First-principles data

compound  space group  theory  remark  result
SrYCuS3  P2_1/m  HSE06  -  calculated band gap 1.70 eV
Rb4PaF10  C2/m  r2SCAN  -  magnetisation 0.039 T
Ca6SeS5  C2/m  r2SCAN  -  bulk modulus 60 GPa
Na2ScF5  Cmcm  r2SCAN  -  mean Bader basin volume (Na) 8.7 Å³; mean Bader basin volume (Sc) 8.2 Å³; mean Bader basin volume (F) 17.7 Å³
Sb2Se  C2/m  r2SCAN+rVV10  -  states at the Fermi level per eV per atom of its element (Sb 5s) 0.060; states at the Fermi level per eV per atom of its element (Sb 5p) 0.30; states at the Fermi level per eV per atom of its element (Se 4p) 0.19
La3PdGa3Ge2  P-62m  r2SCAN  -  states at the Fermi level per eV per atom of its element (Ge 4p) 0.14
WFeNi2  I4/mmm  r2SCAN  -  states at Fermi level with spin-orbit coupling 0.71 per eV per atom; cohesive energy with spin-orbit coupling 5.26 eV/atom
Y2Cu3Zn2  C2/m  r2SCAN  metallic, and in good metals electrons carry most of the heat  bulk over shear modulus 3.08; longitudinal sound speed 4.22 km/s; transverse sound speed 2.01 km/s; mean sound speed 2.26 km/s; Debye temperature 259 K; minimum lattice thermal conductivity 0.68 W/(m K)
Sc4CuC2Sb  P-6m2  r2SCAN  -  field gradient Vzz (Cu) 1.79 ×10²¹ V/m²; field gradient's asymmetry (Cu) 0.00; quadrupole coupling size (Cu) 9.54 MHz; highest NQR line (Cu) 4.77 MHz; field gradient Vzz (C) 0.61 ×10²¹ V/m²; field gradient's asymmetry (C) 0.00
ordered ScIrGa1.5Al0.5  Cm  r2SCAN  -  interband ε2 (0.5 eV) 48; interband ε2 (0.75 eV) 37; interband ε2 (1 eV) 32; interband ε2 (1.25 eV) 26; interband ε2 (1.5 eV) 21; interband ε2 (2 eV) 16
CaNiRuGa2  I-4m2  r2SCAN  -  states at the Fermi level 0.25 per eV per atom
ThAu2Hg  Fm-3m  r2SCAN  -  mean Bader basin volume (Th) 20.9 Å³; mean Bader basin volume (Au) 23.6 Å³; mean Bader basin volume (Hg) 22.2 Å³
ScGa7  Fm-3m  r2SCAN  metallic, and in good metals electrons carry most of the heat  bulk over shear modulus 5.63; longitudinal sound speed 3.69 km/s; transverse sound speed 1.40 km/s; mean sound speed 1.59 km/s; Debye temperature 182 K; minimum lattice thermal conductivity 0.53 W/(m K)
Sr8P5Br  I-4  r2SCAN+rVV10  -  electrons per atom (filled shells, P 3p) 5.0; band centre from the valence band top (filled shells, P 3p) -1.02 eV; electrons per atom (filled shells, Br 4p) 5.7; band centre from the valence band top (filled shells, Br 4p) -5.19 eV
RbTaN2  I-42d  r2SCAN+SOC  -  valence spin splitting 0.00 meV; conduction spin splitting 3 meV
Ca3Ni2P3  Cmcm  r2SCAN  -  states at the Fermi level 0.29 per eV per atom